crystal, system, theory, remark, result
"initially adsorbate-free β-Ga₂O₃(010) surface in a rearranged configuration, with O atoms replaced at an areal density of 2.9 nm⁻², each by 2 F", cell area 1.37 nm², r²SCAN+rVV10, "a rebuilt layer, which a real surface needn't reach", "pre-modification mean Bader charge of surface Ga that becomes bonded to 2 added F 1.93 e; mean QTAIM (Bader) atomic charge of surface Ga in the modified surface, 2 added F attached 2.08 e; initial mean bond distance to back-bonded O neighbours, intact bonds, for surface Ga that takes up 2 added F 1.881 Å; post-modification average Ga–O back-bond distance (unbroken bonds) at surface Ga sites with 2 added F 1.947 Å"
otherwise clean Si₀.₅Ge₀.₅(001)-(2×1) coherently strained to Si (−2.0% strain), "reaction H* + H* → H2(g) (recombinative desorption) at neighbouring atoms of two dimers in one row (Ge-H and Ge-H), surface supercell of 2.36 nm²", r²SCAN+rVV10, "this method missed its lab check on barriers; a state with two lone dangling bonds may have a lower, spin-polarized form; one random arrangement of the alloy", ΔE‡ 1.42 eV; reverse activation energy from the adsorbed products 0.49 eV
Rb + Pb system (two neutral atoms in free space), "lowest state found, referenced to the free atoms", scalar-relativistic ωB97M-V, "not checked against measurements; lacks spin-orbit coupling, which matters here", two-body interaction energy at 1.8 Å separation 14.64 eV; two-body interaction energy at 2 Å separation 7.308 eV; two-body interaction energy at 2.2 Å separation 3.535 eV; two-body interaction energy at 2.4 Å separation 1.585 eV; two-body interaction energy at 2.6 Å separation 0.198 eV; two-body interaction energy at 2.8 Å separation -0.600 eV
"manganese cluster containing 2 atoms on alpha-cristobalite SiO₂(101), single silanol density 4.9 per nm²", unreacted on the surface, r²SCAN+rVV10, "this method missed its lab check; the heaped form may be barely stable, or a saddle; its magnetic state differs between methods", energy of the heaped or upright form less the flat-lying form 0.36 eV